DFT results

bare Cu(110) surface, ordered monolayer of the amine C10H6F17N (R-NH2 → RNH2*, R = 1H,1H,2H,2H-perfluorodecyl), 3.19 molecules per nm², 2 per cell / BEEF-vdW on rev-vdW-DF2 geometries (remark: this kind of calculation missed its lab check; such changes were mostly too negative; a thicker slab binds a little more weakly) / WF shift vs. uncoated substrate: -1.01 eV
ZrO2 (zirconia) (space group P4_2/nmc), C at an interstitial site (C(i)) / HSE06 (remark: a lower state may be missing; the host's gap may be too narrow; this method missed its lab check) / trap level E_t − E_v (4+/2−): 3.69 eV / trap depth E_c − E_t (4+/2−): 2.02 eV
ZrSiO4 (space group I41/amd), interstitial H next to interstitial H, charge +1, spin 1/2, about C1 symmetry, nucleus: O with 1 Si at 1.61 Å and 2 Zr at 2.17 to 2.20 Å, 2.17 Å from the atom with the most spin / r2SCAN on HSE06 geometries (remark: this charge is never the stable one; in a test radical the isotropic part was over 25% off the all-electron value) / a_iso(¹⁷O): 0.61 MHz / anisotropic part b of the ¹⁷O hyperfine interaction (A∥ = a_iso + 2b): -1.99 MHz
reaction SiH3CH3* → CH3* + SiH3* on Ni/Si-terminated NiSi(111) precovered with 5.2 CH3 per nm², 1.16 nm² cell / r2SCAN+rVV10//rev-vdW-DF2 (remark: not checked against measurements) / reaction energy relative to isolated adsorbed species, without coadsorbate interactions: 0.14 eV
cyclopentadienyl tris(dimethylamino)hafnium on the clean W(110) surface, coverage 0.88 per nm², intact / r2SCAN+rVV10 (remark: partly dissociated, with a bond stretched by over 18%) / surface preparation energy (distortion to the adsorption geometry): 0.90 eV / adsorbate deformation energy: 7.09 eV / interaction energy of the deformed adsorbate and surface: -12.35 eV
CH2OH(ads) → CH2(ads) + OH(ads) on Ir(100) / harmonic transition-state theory on optB88-vdW//rev-vdW-DF2 (remark: the same calculation in rev-vdW-DF2 missed its lab check on barriers) / log10 of the forward rate constant in s⁻¹ at 200 °C: 6.9 / log10 of the forward rate constant in s⁻¹ at 300 °C: 7.9 / log10 of the forward rate constant in s⁻¹ at 400 °C: 8.7 / base-10 logarithm of the per-site reverse rate constant in s⁻¹ at 300 °C and unit coverages: 2.3
C (carbon) (space group Fd-3m), Ge-vacancy complex (Ge(C)–V(C)), charge 0, spin 1, about D3d symmetry, nucleus: C with 4 C at 1.51 to 1.56 Å, 1.51 Å from the atom with the most spin, mean of 12 alike / r2SCAN on HSE06 geometries / site spin magnetisation (Voronoi-cell integration): 0.006 electrons
bare Au(111), ordered monolayer of C6H6O (R-OH → RO* + ½ H2, R = phenyl), 3.43 molecules per nm², 1 per cell / rev-vdW-DF2 (remark: this kind of calculation missed its lab check; without the herringbone reconstruction) / film thickness from the topmost atom of the uncoated substrate to the topmost atom of the monolayer, ignoring hydrogen: 4.0 angstrom
GaAs (gallium arsenide), Fe at an interstitial site (Fe(i)), in its lowest form at each charge / DD-r2SCAN / P_min (q = +1, E_F at VBM), lowest principal value of the elastic dipole tensor P_ij (P > 0 for expansion): 3.8 eV / intermediate principal component of the defect elastic dipole in charge state +1, Fermi energy at the valence-band maximum, positive for a defect that expands the host: 3.8 eV / most positive principal value of the elastic dipole tensor for charge state +1, Fermi level pinned at the VBM (positive for an expansive defect): 5.0 eV
RuSi (ruthenium monosilicide) (space group Pm-3m), substitutional Cu on the Ru site (Cu(Ru)) / optB86b-vdW on r2SCAN geometries (remark: not checked against measurements) / solution energy of Cu relative to bulk Cu and bulk Ru: 2.44 eV
amorphous Si4O5N2 network, reaction Si-O + HBr → Si-Br + H-O of one molecule with one Si-O bond, at one 1.66 Å bond picked as typical, with the attacked Si bonded to 3 O and 1 N, and the leaving O to 2 Si at an angle of 93° to the bond / r2SCAN on r2SCAN+rVV10 geometries (remark: barely checked against measurements; a learned potential made the glass; probably about 0.2 eV too low, to judge by coupled cluster on molecules; the attacked bond doesn't fully break) / transition-state energy relative to the gas-phase molecule and pristine glass: 2.53 eV / activation energy relative to the molecule's lowest-energy state next to the bond: 0.77 eV
amorphous form of InGaZnO4, In atom (bonded to 4 O; 3.89 Å from the defect) at an O vacancy holding one H (charge -1; as H on metal; the missing O was bonded to 3 In and 1 Zn; nearest metals In at 1.7 Å, Zn at 1.7 Å, In at 2.1 Å, In at 2.5 Å and Ga at 3.6 Å) / HSE06 on r2SCAN geometries (remark: such values missed their lab check, which had only other elements; a learned potential made the glass; it may ionize in a larger cell; metals trap two of the electrons, and in HSE06 such forms are almost never as stable as charge +1) / ¹¹⁵In C_Q: 200 MHz
CCCO(ads) → C2(ads) + CO(ads) on Rh(100) / RPBE//rev-vdW-DF2 (remark: not checked against measurements) / reaction energy relative to isolated adsorbed species, without coadsorbate interactions: -0.35 eV
amorphous In-Zn mixed oxide with a molar In-to-Zn ratio of 5:1, O atom (neighbours In at 2.08 Å (which has 4 O), In at 2.20 Å (5 O), In at 2.23 Å (5 O), In at 2.23 Å (6 O); 2.69 Å from the defect) at an O vacancy holding one H (charge +1; as H on metal; the missing O was bonded to 2 In and 2 Zn; nearest metals Zn at 1.9 Å, In at 2.2 Å, In at 2.3 Å, Zn at 2.7 Å and In at 3.8 Å) / r2SCAN ΔSCF (remark: not checked against measurements; a learned potential made the glass; without the cell's charged background, about 0.2 eV higher per unit of positive charge) / O 1s binding energy relative to the average for oxygen in the defect-free film: 0.19 eV
a Ge vacancy near the interface of SiO2 on Si0.5Ge0.5(001) strained to Si, 2.1 Å into the Si0.5Ge0.5 from interface 1, at a site bonded to 2 Ge + 2 Si / HISS (remark: one site in one model; the defect moves or rebonds away from this site; the carrier is trapped on other atoms nearby; its rebonding leaves an atom further out short of a bond; the same calculation in HSE06 missed its lab check) / -1/-2 trap level above the Si0.5Ge0.5 valence band edge: 0.82 eV
amorphous InGaZnO_x (In/Ga/Zn molar ratio 1/4/1), O atom (neighbours Ga at 1.81 Å (which has 4 O), Ga at 1.82 Å (4 O), Zn at 2.03 Å (5 O)), defect-free, quenched sample 3 / HSE06 ΔSCF on r2SCAN geometries (remark: not checked against measurements; a learned potential made the glass) / O 1s binding energy relative to the average for oxygen in the defect-free film: 0.18 eV